First-principles data

- tetragonal Cd2RbCsSb2 (P4mm, tetragonal): optB88-vdW electronic DOS in a window of about ±0.4 eV centered on the Fermi energy 0.143 states/eV per atom, arithmetic mean of the Voigt and Reuss shear moduli 9.49 GPa, Hill-averaged Young's modulus 24.68 GPa, C$_{11}$ 38.14 GPa, C$_{12}$ 12.05 GPa, C$_{13}$ 13.86 GPa
- Ga$_2$NiCo$_2$CuFe$_2$ (P$\bar{4}$m2): DFT-PBEsol electronic DOS in a window of about ±0.4 eV centered on the Fermi energy 0.725 states/eV per atom, spin polarisation near the Fermi level -43.32 %, maximum atom-resolved spin moment 2.549 μ_B
- InAuPd$_3$ (C2/c): DFT (r2SCAN) electronic DOS in a window of about ±0.4 eV centered on the Fermi energy 0.377 states/eV per atom
- ZrTiGe4 (Amm2): rMS-RPBEl electronic DOS in a window of about ±0.4 eV centered on the Fermi energy 0.343 states/eV per atom
- Sc2Rh4Ni2BC (P4/mmm), 2 + 2 superlattice: DFT (r2SCAN) electronic DOS in a window of about ±0.4 eV centered on the Fermi energy 0.420 states/eV per atom
- InBiAsP (R3m), superlattice, 2/2 stacking: DFT-PBEsol electronic DOS in a window of about ±0.4 eV centered on the Fermi energy 0.432 states/eV per atom
- IrCoGe (P4/nmm): DFT (LDA) electronic DOS in a window of about ±0.4 eV centered on the Fermi energy 1.172 states/eV per atom, spin polarisation near the Fermi level -30.15 %, maximum atom-resolved spin moment 0.869 μ_B
- CoScBC (Pmm2), superlattice, 2/2 stacking: rVV10 electronic DOS in a window of about ±0.4 eV centered on the Fermi energy 0.582 states/eV per atom